Calculated properties

Mg6Pt5Ag(001) surface (P2/m), 6.8 Å slab by DFT-PBEsol → surface energy 1.3 J/m2